Computed values

r2SCAN meta-GGA run on Pt2AuZn4 (space group Cmmm, No. 65) finished: field gradient Vzz (Pt) = -11.5 ×10²¹ V/m², field gradient's asymmetry (Pt) = 0.22, field gradient Vzz (Au) = 30.6 ×10²¹ V/m², field gradient's asymmetry (Au) = 0.09, quadrupole coupling size (Au) = 404 MHz, highest NQR line (Au) = 203 MHz
r2SCAN meta-GGA run on ruthenium tribromide (space group P63/mcm, No. 193) finished: Curie Weiss temperature = 13 K